First-principles data

Formula; Symmetry; Functional; Slope of ln(magnetic moment) vs. ln(volume); Bulk modulus B [GPa]
Pt₉Cr₂Ti; P4/mmm; DFT (r2SCAN); 0.77; 242